Relaxed structures from a DFT study of Ir(C2H4)2(acac) adsorbed on Ir(100)

They can include metastable forms and reference structures, such as a clean host or a free molecule. Learned potentials proposed many of the starting structures, and made any amorphous part.

A slab (C9H15Ir126O2), relaxed in rev-vdW-DF2 with the first 75 atoms held:
152
Lattice="13.643 0 0 0 13.643 0 0 0 25" pbc="T T F"
Ir 0 0 6
Ir 2.729 0 6
Ir 5.457 0 6
Ir 8.186 0 6
Ir 10.914 0 6
Ir 0 2.729 6
Ir 2.729 2.729 6
Ir 5.457 2.729 6
Ir 8.186 2.729 6
Ir 10.914 2.729 6
Ir 0 5.457 6
Ir 2.729 5.457 6
Ir 5.457 5.457 6
Ir 8.186 5.457 6
Ir 10.914 5.457 6
Ir 0 8.186 6
Ir 2.729 8.186 6
Ir 5.457 8.186 6
Ir 8.186 8.186 6
Ir 10.914 8.186 6
Ir 0 10.914 6
Ir 2.729 10.914 6
Ir 5.457 10.914 6
Ir 8.186 10.914 6
Ir 10.914 10.914 6
Ir 1.364 1.364 7.929
Ir 4.093 1.364 7.929
Ir 6.822 1.364 7.929
Ir 9.55 1.364 7.929
Ir 12.279 1.364 7.929
Ir 1.364 4.093 7.929
Ir 4.093 4.093 7.929
Ir 6.822 4.093 7.929
Ir 9.55 4.093 7.929
Ir 12.279 4.093 7.929
Ir 1.364 6.822 7.929
Ir 4.093 6.822 7.929
Ir 6.822 6.822 7.929
Ir 9.55 6.822 7.929
Ir 12.279 6.822 7.929
Ir 1.364 9.55 7.929
Ir 4.093 9.55 7.929
Ir 6.822 9.55 7.929
Ir 9.55 9.55 7.929
Ir 12.279 9.55 7.929
Ir 1.364 12.279 7.929
Ir 4.093 12.279 7.929
Ir 6.822 12.279 7.929
Ir 9.55 12.279 7.929
Ir 12.279 12.279 7.929
Ir 0 0 9.859
Ir 2.729 0 9.859
Ir 5.457 0 9.859
Ir 8.186 0 9.859
Ir 10.914 0 9.859
Ir 0 2.729 9.859
Ir 2.729 2.729 9.859
Ir 5.457 2.729 9.859
Ir 8.186 2.729 9.859
Ir 10.914 2.729 9.859
Ir 0 5.457 9.859
Ir 2.729 5.457 9.859
Ir 5.457 5.457 9.859
Ir 8.186 5.457 9.859
Ir 10.914 5.457 9.859
Ir 0 8.186 9.859
Ir 2.729 8.186 9.859
Ir 5.457 8.186 9.859
Ir 8.186 8.186 9.859
Ir 10.914 8.186 9.859
Ir 0 10.914 9.859
Ir 2.729 10.914 9.859
Ir 5.457 10.914 9.859
Ir 8.186 10.914 9.859
Ir 10.914 10.914 9.859
Ir 1.36 1.365 11.803
Ir 4.081 1.386 11.807
Ir 6.807 1.365 11.794
Ir 9.558 1.363 11.806
Ir 12.284 1.367 11.801
Ir 1.366 4.093 11.808
Ir 4.102 4.079 11.83
Ir 6.821 4.088 11.825
Ir 9.551 4.094 11.818
Ir 12.278 4.096 11.807
Ir 1.353 6.814 11.795
Ir 4.089 6.813 11.8
Ir 6.822 6.819 11.8
Ir 9.553 6.829 11.807
Ir 12.273 6.822 11.809
Ir 4.094 9.548 11.834
Ir 12.274 9.548 11.809
Ir 1.374 9.551 11.82
Ir 6.815 9.567 11.829
Ir 9.538 9.566 11.834
Ir 1.372 12.263 11.816
Ir 4.096 12.267 11.803
Ir 6.842 12.285 11.807
Ir 9.537 12.28 11.831
Ir 12.285 12.272 11.804
Ir 0.006 0.001 13.625
Ir 2.719 0.017 13.617
Ir 10.95 -0.001 13.619
Ir -0.001 2.73 13.628
Ir 2.709 2.73 13.632
Ir 10.929 2.727 13.627
Ir 2.728 5.452 13.629
Ir 5.455 5.461 13.63
Ir 8.185 5.471 13.628
Ir 10.912 5.457 13.629
Ir 13.642 5.456 13.628
Ir 2.71 8.146 13.615
Ir 5.464 8.147 13.617
Ir 8.186 8.176 13.635
Ir 10.913 8.186 13.634
Ir 13.639 8.182 13.628
Ir 10.921 10.915 13.635
Ir 13.629 10.91 13.631
Ir 5.427 13.613 13.597
Ir 8.23 0.001 13.673
Ir 5.459 2.693 13.711
Ir 8.181 2.728 13.671
Ir 2.685 10.933 13.685
Ir 8.159 10.913 13.702
Ir 5.467 10.902 13.756
C 4.378 10.46 15.499
O 8.036 0.613 15.609
C 7.73 2.005 15.64
H 3.296 10.89 15.564
C 6.268 2.382 15.741
H 4.277 9.379 15.678
Ir 6.675 12.519 15.659
H 6.195 3.422 16.091
H 9.273 11.794 16.347
C 5.293 1.56 16.45
H 9.665 2.397 16.527
C 5.272 11.155 16.48
O 5.356 0.309 16.641
C 8.61 2.651 16.7
H 3.986 3.269 16.723
H 8.504 3.745 16.678
H 8.152 10.38 16.721
C 8.301 11.462 16.721
H 3.202 1.663 16.903
H 5.826 10.39 17.045
C 4.115 2.244 17.092
H 4.733 11.827 17.167
C 7.585 12.283 17.621
H 8.315 2.285 17.701
H 8.003 13.25 17.907
H 4.281 2.267 18.182
H 6.88 11.85 18.333

A slab (C9H15Ir126O2), relaxed in rev-vdW-DF2 with the first 75 atoms held:
152
Lattice="13.643 0 0 0 13.643 0 0 0 25" pbc="T T F"
Ir 0 0 6
Ir 2.729 0 6
Ir 5.457 0 6
Ir 8.186 0 6
Ir 10.914 0 6
Ir 0 2.729 6
Ir 2.729 2.729 6
Ir 5.457 2.729 6
Ir 8.186 2.729 6
Ir 10.914 2.729 6
Ir 0 5.457 6
Ir 2.729 5.457 6
Ir 5.457 5.457 6
Ir 8.186 5.457 6
Ir 10.914 5.457 6
Ir 0 8.186 6
Ir 2.729 8.186 6
Ir 5.457 8.186 6
Ir 8.186 8.186 6
Ir 10.914 8.186 6
Ir 0 10.914 6
Ir 2.729 10.914 6
Ir 5.457 10.914 6
Ir 8.186 10.914 6
Ir 10.914 10.914 6
Ir 1.364 1.364 7.929
Ir 4.093 1.364 7.929
Ir 6.822 1.364 7.929
Ir 9.55 1.364 7.929
Ir 12.279 1.364 7.929
Ir 1.364 4.093 7.929
Ir 4.093 4.093 7.929
Ir 6.822 4.093 7.929
Ir 9.55 4.093 7.929
Ir 12.279 4.093 7.929
Ir 1.364 6.822 7.929
Ir 4.093 6.822 7.929
Ir 6.822 6.822 7.929
Ir 9.55 6.822 7.929
Ir 12.279 6.822 7.929
Ir 1.364 9.55 7.929
Ir 4.093 9.55 7.929
Ir 6.822 9.55 7.929
Ir 9.55 9.55 7.929
Ir 12.279 9.55 7.929
Ir 1.364 12.279 7.929
Ir 4.093 12.279 7.929
Ir 6.822 12.279 7.929
Ir 9.55 12.279 7.929
Ir 12.279 12.279 7.929
Ir 0 0 9.859
Ir 2.729 0 9.859
Ir 5.457 0 9.859
Ir 8.186 0 9.859
Ir 10.914 0 9.859
Ir 0 2.729 9.859
Ir 2.729 2.729 9.859
Ir 5.457 2.729 9.859
Ir 8.186 2.729 9.859
Ir 10.914 2.729 9.859
Ir 0 5.457 9.859
Ir 2.729 5.457 9.859
Ir 5.457 5.457 9.859
Ir 8.186 5.457 9.859
Ir 10.914 5.457 9.859
Ir 0 8.186 9.859
Ir 2.729 8.186 9.859
Ir 5.457 8.186 9.859
Ir 8.186 8.186 9.859
Ir 10.914 8.186 9.859
Ir 0 10.914 9.859
Ir 2.729 10.914 9.859
Ir 5.457 10.914 9.859
Ir 8.186 10.914 9.859
Ir 10.914 10.914 9.859
Ir 1.364 1.383 11.814
Ir 4.082 1.381 11.822
Ir 6.819 1.357 11.806
Ir 9.546 1.359 11.807
Ir 12.271 1.359 11.797
Ir 1.367 4.103 11.827
Ir 4.096 4.105 11.821
Ir 6.836 4.085 11.8
Ir 9.551 4.087 11.801
Ir 12.277 4.091 11.801
Ir 1.388 6.825 11.83
Ir 4.095 6.844 11.834
Ir 6.821 6.814 11.803
Ir 9.557 6.814 11.795
Ir 12.277 6.824 11.797
Ir 1.359 9.544 11.817
Ir 4.083 9.548 11.81
Ir 6.816 9.55 11.819
Ir 9.553 9.556 11.801
Ir 12.273 9.551 11.805
Ir 1.36 12.28 11.801
Ir 4.093 12.277 11.818
Ir 6.811 12.269 11.822
Ir 9.542 12.278 11.807
Ir 12.272 12.283 11.797
Ir 2.72 0.015 13.619
Ir 13.633 0.004 13.626
Ir 5.484 2.719 13.622
Ir 8.192 2.722 13.626
Ir 10.909 2.727 13.623
Ir 13.609 2.721 13.616
Ir 8.202 5.446 13.618
Ir 10.911 5.454 13.622
Ir 13.611 5.462 13.615
Ir 8.226 8.178 13.607
Ir 10.918 8.184 13.62
Ir 13.626 8.182 13.617
Ir 8.185 10.91 13.636
Ir 10.904 10.917 13.626
Ir 13.608 10.928 13.611
Ir 5.457 13.641 13.635
Ir 8.179 13.636 13.629
Ir 10.91 13.64 13.625
Ir 2.736 2.694 13.7
Ir 5.471 5.419 13.657
Ir 5.552 8.134 13.669
Ir 5.408 10.883 13.727
Ir 2.677 11.003 13.66
Ir 2.709 5.49 13.756
Ir 2.7 8.166 13.83
C 3.18 9.668 15.384
H 2.646 3.105 15.485
C 2.489 4.301 15.466
H 2.625 10.697 15.517
O 5.378 8.681 15.624
C 4.667 9.905 15.573
Ir 4.337 6.728 15.67
H 1.454 4.39 15.825
H 0.569 9.974 16.108
H 7.033 6.736 16.185
C 2.365 8.742 16.211
C 3.517 4.894 16.379
H 6.404 5.035 16.501
H 4.36 4.212 16.563
C 6.231 6.11 16.584
H 0.321 8.309 16.731
C 1.009 9.164 16.71
H 4.529 11.739 16.715
O 2.88 7.739 16.844
C 5.02 10.758 16.78
H 6.106 10.913 16.83
H 3.044 5.191 17.329
C 5.364 6.619 17.576
H 1.141 9.521 17.748
H 4.689 10.249 17.705
H 5.488 7.645 17.927
H 4.851 5.948 18.266

A slab (C9H15Ir126O2), relaxed in rev-vdW-DF2 with the first 75 atoms held:
152
Lattice="13.643 0 0 0 13.643 0 0 0 25" pbc="T T F"
Ir 0 0 6
Ir 2.729 0 6
Ir 5.457 0 6
Ir 8.186 0 6
Ir 10.914 0 6
Ir 0 2.729 6
Ir 2.729 2.729 6
Ir 5.457 2.729 6
Ir 8.186 2.729 6
Ir 10.914 2.729 6
Ir 0 5.457 6
Ir 2.729 5.457 6
Ir 5.457 5.457 6
Ir 8.186 5.457 6
Ir 10.914 5.457 6
Ir 0 8.186 6
Ir 2.729 8.186 6
Ir 5.457 8.186 6
Ir 8.186 8.186 6
Ir 10.914 8.186 6
Ir 0 10.914 6
Ir 2.729 10.914 6
Ir 5.457 10.914 6
Ir 8.186 10.914 6
Ir 10.914 10.914 6
Ir 1.364 1.364 7.929
Ir 4.093 1.364 7.929
Ir 6.822 1.364 7.929
Ir 9.55 1.364 7.929
Ir 12.279 1.364 7.929
Ir 1.364 4.093 7.929
Ir 4.093 4.093 7.929
Ir 6.822 4.093 7.929
Ir 9.55 4.093 7.929
Ir 12.279 4.093 7.929
Ir 1.364 6.822 7.929
Ir 4.093 6.822 7.929
Ir 6.822 6.822 7.929
Ir 9.55 6.822 7.929
Ir 12.279 6.822 7.929
Ir 1.364 9.55 7.929
Ir 4.093 9.55 7.929
Ir 6.822 9.55 7.929
Ir 9.55 9.55 7.929
Ir 12.279 9.55 7.929
Ir 1.364 12.279 7.929
Ir 4.093 12.279 7.929
Ir 6.822 12.279 7.929
Ir 9.55 12.279 7.929
Ir 12.279 12.279 7.929
Ir 0 0 9.859
Ir 2.729 0 9.859
Ir 5.457 0 9.859
Ir 8.186 0 9.859
Ir 10.914 0 9.859
Ir 0 2.729 9.859
Ir 2.729 2.729 9.859
Ir 5.457 2.729 9.859
Ir 8.186 2.729 9.859
Ir 10.914 2.729 9.859
Ir 0 5.457 9.859
Ir 2.729 5.457 9.859
Ir 5.457 5.457 9.859
Ir 8.186 5.457 9.859
Ir 10.914 5.457 9.859
Ir 0 8.186 9.859
Ir 2.729 8.186 9.859
Ir 5.457 8.186 9.859
Ir 8.186 8.186 9.859
Ir 10.914 8.186 9.859
Ir 0 10.914 9.859
Ir 2.729 10.914 9.859
Ir 5.457 10.914 9.859
Ir 8.186 10.914 9.859
Ir 10.914 10.914 9.859
Ir 1.364 1.376 11.822
Ir 4.085 1.375 11.833
Ir 6.825 1.361 11.811
Ir 9.565 1.37 11.837
Ir 12.281 1.365 11.825
Ir 1.389 4.099 11.794
Ir 4.085 4.092 11.834
Ir 6.831 4.086 11.805
Ir 9.555 4.077 11.823
Ir 12.271 4.085 11.786
Ir 1.356 6.83 11.79
Ir 4.096 6.817 11.816
Ir 6.825 6.826 11.801
Ir 9.545 6.826 11.802
Ir 12.261 6.858 11.794
Ir 1.365 9.544 11.832
Ir 4.091 9.546 11.824
Ir 12.287 9.545 11.833
Ir 6.821 9.554 11.809
Ir 9.551 9.556 11.81
Ir 1.37 12.273 11.803
Ir 4.098 12.281 11.809
Ir 6.822 12.28 11.81
Ir 9.551 12.282 11.809
Ir 12.278 12.275 11.806
Ir 5.46 0 13.634
Ir 8.187 0 13.632
Ir 5.476 2.727 13.635
Ir 8.185 2.727 13.64
Ir 13.602 5.44 13.565
Ir 5.493 5.455 13.623
Ir 8.19 5.46 13.624
Ir 10.904 5.482 13.603
Ir 5.471 8.183 13.631
Ir 8.184 8.188 13.628
Ir 10.894 8.193 13.633
Ir 0.002 10.925 13.634
Ir 2.731 10.923 13.634
Ir 5.456 10.914 13.631
Ir 8.186 10.917 13.629
Ir 10.916 10.918 13.633
Ir 0.003 13.621 13.624
Ir 2.727 13.628 13.634
Ir 10.92 13.628 13.636
Ir 0.025 2.73 13.652
Ir 2.713 2.72 13.697
Ir 10.977 2.751 13.716
Ir 2.759 5.448 13.678
Ir 13.64 8.149 13.712
Ir 2.716 8.163 13.691
Ir 1.082 4.259 15.602
O 2.513 5.983 15.627
C 11.699 3.025 15.729
C 2.224 7.38 15.651
C 0.762 7.765 15.747
H 11.306 4.01 16.027
H 0.694 8.799 16.117
H 13.488 1.83 16.151
H 11.106 2.236 16.229
C 13.152 2.881 16.19
H 3.58 3.179 16.336
C 13.419 6.94 16.444
H 4.156 7.758 16.548
O 13.455 5.684 16.615
H 2.257 1.935 16.659
C 2.556 2.986 16.672
C 3.102 8.015 16.72
H 12.12 8.653 16.72
H 3 9.109 16.708
H 11.342 7.053 16.969
C 12.262 7.637 17.109
H 13.148 3.178 17.256
C 1.941 3.891 17.567
H 2.801 7.638 17.715
H 2.479 4.795 17.863
H 12.467 7.69 18.192
H 1.187 3.545 18.276

A slab (C9H15Ir126O2), relaxed in rev-vdW-DF2 with the first 75 atoms held:
152
Lattice="13.643 0 0 0 13.643 0 0 0 25" pbc="T T F"
Ir 0 0 6
Ir 2.729 0 6
Ir 5.457 0 6
Ir 8.186 0 6
Ir 10.914 0 6
Ir 0 2.729 6
Ir 2.729 2.729 6
Ir 5.457 2.729 6
Ir 8.186 2.729 6
Ir 10.914 2.729 6
Ir 0 5.457 6
Ir 2.729 5.457 6
Ir 5.457 5.457 6
Ir 8.186 5.457 6
Ir 10.914 5.457 6
Ir 0 8.186 6
Ir 2.729 8.186 6
Ir 5.457 8.186 6
Ir 8.186 8.186 6
Ir 10.914 8.186 6
Ir 0 10.914 6
Ir 2.729 10.914 6
Ir 5.457 10.914 6
Ir 8.186 10.914 6
Ir 10.914 10.914 6
Ir 1.364 1.364 7.929
Ir 4.093 1.364 7.929
Ir 6.822 1.364 7.929
Ir 9.55 1.364 7.929
Ir 12.279 1.364 7.929
Ir 1.364 4.093 7.929
Ir 4.093 4.093 7.929
Ir 6.822 4.093 7.929
Ir 9.55 4.093 7.929
Ir 12.279 4.093 7.929
Ir 1.364 6.822 7.929
Ir 4.093 6.822 7.929
Ir 6.822 6.822 7.929
Ir 9.55 6.822 7.929
Ir 12.279 6.822 7.929
Ir 1.364 9.55 7.929
Ir 4.093 9.55 7.929
Ir 6.822 9.55 7.929
Ir 9.55 9.55 7.929
Ir 12.279 9.55 7.929
Ir 1.364 12.279 7.929
Ir 4.093 12.279 7.929
Ir 6.822 12.279 7.929
Ir 9.55 12.279 7.929
Ir 12.279 12.279 7.929
Ir 0 0 9.859
Ir 2.729 0 9.859
Ir 5.457 0 9.859
Ir 8.186 0 9.859
Ir 10.914 0 9.859
Ir 0 2.729 9.859
Ir 2.729 2.729 9.859
Ir 5.457 2.729 9.859
Ir 8.186 2.729 9.859
Ir 10.914 2.729 9.859
Ir 0 5.457 9.859
Ir 2.729 5.457 9.859
Ir 5.457 5.457 9.859
Ir 8.186 5.457 9.859
Ir 10.914 5.457 9.859
Ir 0 8.186 9.859
Ir 2.729 8.186 9.859
Ir 5.457 8.186 9.859
Ir 8.186 8.186 9.859
Ir 10.914 8.186 9.859
Ir 0 10.914 9.859
Ir 2.729 10.914 9.859
Ir 5.457 10.914 9.859
Ir 8.186 10.914 9.859
Ir 10.914 10.914 9.859
Ir 1.362 1.359 11.801
Ir 4.091 1.359 11.801
Ir 6.821 1.358 11.811
Ir 9.544 1.369 11.805
Ir 12.27 1.368 11.82
Ir 1.369 4.09 11.802
Ir 4.105 4.097 11.815
Ir 6.836 4.083 11.827
Ir 9.568 4.124 11.834
Ir 12.263 4.092 11.836
Ir 1.37 6.826 11.802
Ir 4.105 6.819 11.816
Ir 6.829 6.819 11.821
Ir 9.552 6.814 11.836
Ir 12.271 6.814 11.834
Ir 1.368 9.557 11.798
Ir 4.088 9.551 11.803
Ir 6.816 9.554 11.803
Ir 9.547 9.559 11.796
Ir 12.283 9.553 11.802
Ir 1.363 12.281 11.812
Ir 4.089 12.277 11.809
Ir 6.817 12.278 11.804
Ir 9.549 12.277 11.805
Ir 12.283 12.281 11.807
Ir 0 0.001 13.631
Ir 2.728 0.002 13.628
Ir 0.012 2.72 13.622
Ir 2.725 2.724 13.627
Ir 5.443 2.697 13.617
Ir 0.032 5.447 13.605
Ir 2.724 5.459 13.621
Ir 0.007 8.197 13.621
Ir 2.725 8.189 13.629
Ir 5.451 8.211 13.62
Ir 8.183 8.211 13.619
Ir 10.911 8.228 13.613
Ir 0.001 10.914 13.628
Ir 2.727 10.912 13.627
Ir 5.456 10.918 13.626
Ir 8.183 10.915 13.625
Ir 10.915 10.92 13.622
Ir 5.454 13.635 13.628
Ir 8.18 13.628 13.619
Ir 10.913 13.635 13.623
Ir 8.191 2.702 13.657
Ir 10.894 2.701 13.661
Ir 5.401 5.453 13.695
Ir 8.187 5.47 13.748
Ir 10.909 5.489 13.811
C 6.942 5.479 15.435
H 5.716 5.462 15.461
Ir 9.455 3.864 15.721
H 12.492 6.749 15.817
C 11.72 5.972 15.857
H 6.768 3.392 16.038
H 7.114 6.433 15.952
C 7.396 4.28 16.201
H 8.401 1.335 16.27
H 10.24 1.316 16.324
O 11.532 3.658 16.404
C 12.25 4.693 16.352
H 11.038 8.536 16.371
H 0.66 5.349 16.498
C 9.318 1.847 16.573
C 10.537 6.452 16.587
H 0.383 3.611 16.875
O 9.593 5.689 16.922
C 13.617 4.626 16.962
C 10.504 7.87 17.067
H 9.469 8.211 17.196
H 7.455 4.515 17.274
C 9.289 2.786 17.623
H 13.521 4.877 18.035
H 11.018 7.918 18.044
H 8.353 2.994 18.142
H 10.194 2.994 18.197
